- K4OBr2 (space group I4/mmm), +3% uniaxial strain along [110]: DFT (PBEsol) mean electron mass 0.38 m_e